Computed values

Ga2 Ni1 O4 in R3m, #160 (+1.5% uniaxial strain along [0001]) was studied in PET-OMat-S (machine-learned potential), where its volume per atom equals 10.7 Å3/atom.